Calculated properties

compound; system; theory; remark; result
otherwise H-covered Si(001)-2×1; "reaction Ga(CH3)2* + H* → GaCH3* + CH4(g) (elimination from an adsorbed fragment; the group's CH3 leaves with the other site's H) at the two atoms of one dimer (Ge-Ga(CH3)2 and Ge-H), 2.36 nm² cell"; RPBE//r²SCAN+rVV10; not checked against measurements; "activation barrier 1.80 eV; reverse barrier (from the adsorbed products) 1.43 eV"
otherwise H-terminated Si(001)-(2×1); "reaction Ga(CH3)2* + H* → GaCH3* + CH4(g) (elimination from an adsorbed fragment; the group's CH3 leaves with the other site's H, and its Ga atom bonds to that site) at the two atoms of one dimer (Si-Ga(CH3)2 and Si-H), 2.36 nm² supercell"; HSE06-D3(BJ)//r²SCAN+rVV10 with a CCSD(T) cluster correction; not checked against measurements; "activation barrier 2.25 eV; reverse barrier (from the adsorbed products) 1.36 eV"
α-cristobalite SiO₂(101) at a hydroxyl coverage of 4.9 nm⁻² (one OH per silanol Si); "reaction O-H* + O-AlMe(OiPr)* → (O)2Al(OiPr)* + CH4 (later ligand exchange; following O-H* + AlMe2(OiPr) → O-AlMe(OiPr)* + CH4; the grafted Al is bonded to one O and one OH of the surface), 1.63 nm² supercell"; HSE06-D3(BJ)//r²SCAN+rVV10 with a ωB97M-V cluster correction; r2SCAN+rVV10 missed its lab check on barriers; "activation barrier 0.92 eV; reverse barrier (from the adsorbed products) 1.64 eV"
β-Si3N4(0001) with 6.0 F and 6.0 NH per nm²; "etch step (*N)SiF3 + Cl(g) → *N• + SiClF3(g) (Cl• breaking the last Si-N back bond, from the Si side; once the site has reacted with 2 HF), 1.50 nm² cell"; r²SCAN+rVV10; "this method missed its lab check on barriers; semilocal DFT tends to lower or remove radicals' barriers"; "activation barrier (from the adsorbed state) 0.62 eV; reverse barrier (from the adsorbed products) 0.40 eV"
anatase TiO₂(101), bare; reaction SiH2Cl2 → SiH2Cl* + Cl* (dissociative adsorption), 1.16 nm² supercell; r²SCAN+rVV10; "this method missed its lab check on barriers; other bonds change too"; "activation barrier (from the adsorbed state) 0.32 eV; transition-state energy (relative to the separated reactants) -0.43 eV; reverse barrier (from an intermediate) 1.12 eV; overall barrier (largest rise from any state to a later one) 0.32 eV"
otherwise H-covered Ge(111); reaction Br* + H* → HBr(g) (recombinative desorption) at two neighbouring top atoms (Ge-Br and Sn-H), 1.25 nm² cell; rev-vdW-DF2//r²SCAN+rVV10; "r2SCAN+rVV10 missed its lab check on barriers; no saddle was found"; activation barrier 1.71 eV
4H-SiC(000-1), with one H on each top C atom; etch step (*Si)3CH + CH3(g) → (*Si)3C• + CH4(g) (CH3• taking H), 0.98 nm² cell; rev-vdW-DF2//r²SCAN+rVV10; "r2SCAN+rVV10 missed its lab check on barriers; on the hexagonally stacked one of this polytype's two terraces; semilocal DFT tends to lower or remove radicals' barriers"; "activation barrier (from the adsorbed state) 0.16 eV; transition-state energy (relative to the separated reactants) 0.03 eV; reverse barrier (from the adsorbed products) 0.55 eV; overall barrier (largest rise from any state to a later one, desorption included) 0.16 eV"
slab of Ge(110) whose top-layer atoms are each capped with one H; "etch step (*Ge)(*GeH)GeF2 → the surface without it + GeF2(g) (GeF2 leaving; once the site has reacted with 1 HF), 1.36 nm² surface cell"; HSE06-D3(BJ)//r²SCAN+rVV10 with a ωB97M-V cluster correction; r2SCAN+rVV10 missed its lab check on barriers; "activation barrier 1.74 eV; reverse barrier (from the adsorbed products) 0.98 eV"
pristine wurtzite ZnO(101̄0); reaction GaMe3 → GaMe2* + Me* (dissociative adsorption), 1.34 nm² surface cell; rev-vdW-DF2//r²SCAN+rVV10; "r2SCAN+rVV10 missed its lab check on barriers; a lower path may exist"; "activation barrier (from the adsorbed state) 0.47 eV; transition-state energy (relative to the separated reactants) -1.01 eV; reverse barrier 0.54 eV"
clean GaSb (110) facet; "reaction NH3(g) → NH2* + H* (dissociative adsorption; NH2 goes to the Ga atom and H to the Sb atom) at two bonded surface atoms (bare Ga and bare Sb), 1.58 nm² surface cell"; RPBE//r²SCAN+rVV10; r2SCAN+rVV10 missed its lab check on barriers; "activation barrier (from the adsorbed state) 2.01 eV; transition-state energy (relative to the separated reactants) 1.38 eV; reverse barrier 0.58 eV"
amorphous Si2N2O with 1.7 NH2, 3.4 OH and 3.4 NH per nm²; "etch step (*NH)(*O)SiF2 + HF(g) → (*NH)SiF3 + *OH (HF breaking the Si-O back bond, with a neighbouring group of the surface as the proton's relay; once the site has reacted with 1 HF), at the Si that starts bonded to F at 1.58, F at 1.60, O at 1.62 and N at 1.68 Å, whose 1.62 Å bond breaks, 1.18 nm² cell"; RPBE//r²SCAN+rVV10; "r2SCAN+rVV10 missed its lab check on barriers; a higher saddle may lie on the way; its edge-sharing tetrahedra may be unusually reactive; one patch of a glass that a learned potential made; one site of one small amorphous model; the surface is metastable, as it has a lower form"; "activation barrier (from the adsorbed state) 1.36 eV; transition-state energy (relative to the separated reactants) 0.69 eV; reverse barrier (from an intermediate) 0.86 eV"
otherwise clean AlN(101̄0); "reaction N2H4(g) + H* → N2H3* + H2(g) (exchange with a surface group; the molecule's H atom bonds to the surface group's H atom, and the rest of the molecule stays on the surface) at a surface Al atom, 1.23 nm² supercell"; rev-vdW-DF2//r²SCAN+rVV10; "not checked against measurements; a higher saddle may lie on the way; the barrier may be largely the molecule's release from another site; the saddle covers only a later part of the step; the saddle may be that of another motion"; "activation barrier (from the adsorbed state) 1.56 eV; transition-state energy (relative to the separated reactants) -1.12 eV; overall barrier (largest rise from any state to a later one, desorption included) 1.75 eV"
monoclinic ZrO₂(1̄11) with a bridging hydroxyl coverage of 4.5 OH/nm²; "reaction O-H* + O-ZrBr3* → (O)2ZrBr2* + HBr (later ligand exchange; following O-H* + ZrBr4 → O-ZrBr3* + HBr; the grafted Zr is bonded to two O and one OH of the surface), 1.33 nm² surface cell"; rev-vdW-DF2//r²SCAN+rVV10; "r2SCAN+rVV10 missed its lab check on barriers; may be largely strain; the saddle may be that of another motion"; "activation barrier (from an intermediate) 1.81 eV; reverse barrier (from an intermediate) 1.49 eV; overall barrier (largest rise from any state to a later one, desorption included) 2.18 eV"
otherwise clean InAs(110) surface; "reaction AsH2C(CH3)3(g) + Cl* → AsHC(CH3)3* + HCl(g) (exchange with a surface group; the molecule's H atom bonds to the surface group's Cl atom, and the rest of the molecule stays on the surface) at a surface In atom, As-H at a neighbouring site, 1.57 nm² periodic surface cell"; RPBE//r²SCAN+rVV10; "not checked against measurements; a lower path may exist; no saddle was found; the barrier may be largely the molecule's release from another site"; activation barrier (from the adsorbed state) 1.18 eV
bare hexagonal La₂O₃(0001); "etch step *OH + *OH → *O + H2O(g) (H2O forming from OH and a neighbouring OH; once the site has reacted with 2 HCl), 1.20 nm² surface cell"; RPBE//r²SCAN+rVV10; "not checked against measurements; other bonds change too; the initial surface may have a lower form"; "activation barrier 0.95 eV; reverse barrier (from the adsorbed products) 0.48 eV; overall barrier (largest rise from any state to a later one, desorption included) 0.95 eV"
fluorinated β-Ga2O3(010), with 11.6 F per nm²; ligand transfer F* + BCl3 → Cl* + BFCl2, which hands Cl to a top Ga atom (originally bonded to 3 F and 2 O), 1.37 nm² cell; ωB97M-V//r²SCAN+rVV10; "r2SCAN+rVV10 missed its lab check on barriers; no saddle was found; the ligand ends on another atom; the surface is metastable, as it has a lower form"; activation barrier (from the adsorbed state) 0.54 eV